First-principles data

tin platinum oxide SnPtO₄, neutral V_Sn in a sheet, 36-atom cell by HSE → calculated E_LUMO − E_HOMO 1.303 eV
cubic perovskite SrTiO₃, Te_Ti, 1 in 7 by DD-PBE0 → calculated E_LUMO − E_HOMO 1.901 eV
Ga₄PAs₂Sb in No. 111, neutral As_Sb, 32-atom cell by BLYP → calculated E_LUMO − E_HOMO 0.088 eV
In₃Ga₅P₅As₃ in No. 25, neutral V_As (next to 4 In), 32-atom cell by GGA-PBEsol → calculated E_LUMO − E_HOMO 0.000 eV
yttrium scandium nitride YScN₂ in No. 65, O_N (site 4 of 4), 1 in 24 by HSE → calculated E_LUMO − E_HOMO 0.000 eV
K2AsHF6 in P1, neutral F vacancy (site 2 of 6), 30-atom cell by r²SCAN → calculated E_LUMO − E_HOMO 1.927 eV
In2Ga5Sb7 in P1, neutral Ga vacancy (site 5 of 5), 28-atom cell by TM → calculated E_LUMO − E_HOMO 0.000 eV
CaB₁₂Sn in No. 225, neutral Snᵢ, 56-atom cell by LAK → calculated E_LUMO − E_HOMO 0.000 eV
KIBr₂ in No. 166, Te_Br, 1 in 14 by DD-r2SCANH → calculated E_LUMO − E_HOMO 2.354 eV, total spin magnetic moment of the cell 1 μ_B, max. atomic spin moment ms 0.585 μ_B
HfZr₂SSe₅ in No. 156, As_Se (site 3 of 5), 1 in 20 by SCAN0 → calculated E_LUMO − E_HOMO 0.000 eV
calcium palladium fluoride CaPdF₄ in No. 140, Sr_Ca, 1 in 4 by GW (G0W0 from r2SCAN) → calculated E_LUMO − E_HOMO 4.813 eV
Ga₄N₂PAs in No. 25 by HSE → calculated E_LUMO − E_HOMO 0.000 eV
scandium aluminum nitride ScAl₂N₃ in No. 156, neutral V_Al (site 2 of 4), 48-atom cell by HSE → calculated E_LUMO − E_HOMO 1.562 eV, total spin magnetic moment of the cell 3.003 μ_B, max. atomic spin moment ms 0.554 μ_B
GeSi₂ in No. 141, neutral V_Ge, 30-atom cell by GFN1-xTB (tight binding) → calculated E_LUMO − E_HOMO 0.000 eV
magnesium silver tin telluride MgAg₂SnTe₄ in No. 82 by GGA-PBEsol → calculated E_LUMO − E_HOMO 0.186 eV
tin germanide SnGe₆ in No. 2 by MS0 → calculated E_LUMO − E_HOMO 0.000 eV
scandium cobalt bromide Sc₇CoBr₁₂ in No. 148, Hf_Sc (next to 5 Br and 1 Co), 7.14% Hf by B3LYP → calculated E_LUMO − E_HOMO 0.821 eV, total spin magnetic moment of the cell 1 μ_B, max. atomic spin moment ms 0.659 μ_B
barium iron niobium oxide Ba₂FeNbO₆ in No. 225, Ta_Nb, 1 in 4 by vdW-DF-C09 (remark: not the ground state) → calculated E_LUMO − E_HOMO 0.000 eV
kesterite-type Cu₂ZnSnSe₄, Au_Cu (site 1 of 2), 1 in 10 by r²SCAN → calculated E_LUMO − E_HOMO 0.000 eV
AgIn₂AsS₂ in No. 119, Se_As, 1 in 5 by PBEsol+D3(BJ) → calculated E_LUMO − E_HOMO 0.000 eV
Cd₇HgS₆Se₂ in No. 156, Sb_Se (next to 1 Cd and 3 Hg), 1 in 6 by GGA-PBEsol → calculated E_LUMO − E_HOMO 0.000 eV
indium gallium arsenide In₆GaAs₇ in No. 8, Al_In (site 6 of 6), 1 in 18 by GGA-PBEsol (remark: doubtful: it relaxed to a cell whose proportions differ from the given one's by over 8%) → calculated E_LUMO − E_HOMO 0.000 eV
RbBrCl₂ in No. 194, Te_Br, 1 in 8 by HSE → calculated E_LUMO − E_HOMO 1.327 eV, total spin magnetic moment of the cell 1 μ_B, max. atomic spin moment ms 0.611 μ_B
alpha-PbO2-type SnO₂, Be_Sn, 1 in 8 by DD-RSH-CAM → calculated E_LUMO − E_HOMO 3.675 eV, total spin magnetic moment of the cell 2 μ_B, max. atomic spin moment ms 0.860 μ_B